DFT results

We ran WC on CaRh3SiGe (space group #187) and found that its calculated VBM–CBM gap is 0.0 eV.
When LiLu2NbO6 (space group #146) is calculated with r²SCAN+D3(BJ)-ATM, the calculated VBM–CBM gap is 4.2 eV.